Simulation summary

Q: What does MEAM (force field) give for Ni₃Fe [#59]?
A: The total-energy difference E − E_R3̄m is -50.92 meV/atom.

Q: What does PET-OMat-S (machine-learned potential) give for LiCoO₂ [#186]?
A: The total-energy difference E − E_R3̄m is 13.28 meV/atom.